Calculations on the reaction Zr(C2H5)* + 3 F* → Zr vacancy + ZrF3(C2H5)(g) at a top Zr atom (originally bonded to 6 F) on β-ZrF₄ (100) surface (cell area 1.54 nm²) with ωB97M-V//r2SCAN+rVV10 (remark: not checked against measurements) yield a ΔE_des of the etch product of 3.80 eV. With ωB97M-V//r2SCAN+rVV10, we obtain for the reaction Al(Me2amd)3* + 3 H* (on O) → Al vacancy holding 3 H + Al(Me2amd)3(g) (Me2amd = N,N'-dimethylacetamidinate) at a top Al atom (originally bonded to 3 O) on clean α-Al₂O₃(0001) (cell area 1.37 nm²) (remark: not checked against measurements; a state may be metastable) a ΔE_des of the etch product of 4.53 eV. Calculations on the reaction Al(C2H5)* + 2 F* → Al vacancy + AlF2(C2H5)(g) at a top Al atom (originally bonded to 4 F and 2 O) on AlOF in amorphous form (1.39 nm² supercell with the surface rebuilt) with HSE06-D3(BJ)//r2SCAN+rVV10 (remark: not checked against measurements; one site of one small amorphous model) yield a ΔE_des of the etch product of 5.00 eV. With RPBE//r2SCAN+rVV10, we obtain for the reaction SnH* + 3 F* → Sn vacancy + SnHF3(g) at a top Sn atom (originally bonded to 6 F) on (001) SnF₄ (cell area 1.65 nm²) (remark: not checked against measurements; a state may be metastable) a ΔE_des of the etch product of 1.47 eV. Calculations on the reaction In(C2H5)3* → In vacancy + In(C2H5)3(g) at a top In atom (originally bonded to 6 F) on InF3(01-12) (1.17 nm² cell) with HSE06-D3(BJ)//r2SCAN+rVV10 (remark: not checked against measurements; a ligand is more a radical than an anion; a state may be metastable; electrons also move or pair; its electronic state is in doubt) yield a ΔE_des of the etch product of 0.49 eV. Calculations on the reaction Ga(acnac)3* + 3 H* (on O) → Ga vacancy holding 3 H + Ga(acnac)3(g) (acnac = 4-iminopent-2-en-2-olate) at a top Ga atom (originally bonded to 3 O) on bare β-Ga2O3(010) (1.37 nm² cell) with HSE06-D3(BJ)//r2SCAN+rVV10 (remark: not checked against measurements; a state may be metastable; crowded by its periodic images; the surface is metastable, as it has a lower form) yield a ΔE_des of the etch product of 3.53 eV. Calculations on the reaction Hf(HCOO)2* + 2 F* → Hf vacancy + HfF2(HCOO)2(g) at a top Hf atom (originally bonded to already come out onto the surface, 6.3 Å from its site, and has 6 F) on fluorinated m-HfO₂(-111) with 18.3 F/nm² (1.31 nm² supercell with the surface rebuilt) with HSE06-D3(BJ)//r2SCAN+rVV10 (remark: not checked against measurements; the surface has many rebuilt forms, and lower ones may exist; the surface is metastable, as it has a lower form) yield a ΔE_des of the etch product of 3.68 eV. Calculations on the reaction Hf(OCH3)* + 3 F* → Hf vacancy + HfF3(OCH3)(g) at a top Hf atom (originally bonded to 5 F and 1 O) on amorphous HfO2 with 6.7 F per nm² (1.19 nm² cell) with RPBE//r2SCAN+rVV10 (remark: not checked against measurements; one patch of a glass that a learned potential made; the surface is metastable, as it has a lower form) yield a ΔE_des of the etch product of 1.63 eV. Calculations on the reaction Zn* + 2 F* → ZnF2(g) at the added Zn atom (originally bonded to 5 F) on ZnF₂(110) with an extra ZnF₂ formula unit (cell area 1.65 nm²) with RPBE//r2SCAN+rVV10 (remark: not checked against measurements) yield a ΔE_des of the etch product of 0.72 eV. Calculations on the reaction ZrI4* → Zr vacancy + ZrI4(g) at a top Zr atom (originally bonded to 6 F) on β-ZrF₄ (100) surface (cell area 1.54 nm²) with r2SCAN+rVV10 (remark: not checked against measurements) yield a ΔE_des of the etch product of 1.38 eV. With ωB97M-V//r2SCAN+rVV10, we obtain for the reaction Mn(CH3)* + Cl* → Mn vacancy + MnCl(CH3)(g) at a top Mn atom (originally bonded to 5 Cl) on MnCl2(10-14) (1.58 nm² cell) (remark: not checked against measurements) a ΔE_des of the etch product of 2.48 eV. Calculations on the reaction La(acac)3* → La vacancy + La(acac)3(g) at a top La atom (originally bonded to 9 F) on LaF3(0001) (1.33 nm² cell) with r2SCAN+rVV10 (remark: not checked against measurements; a state may be metastable) yield a ΔE_des of the etch product of 5.08 eV.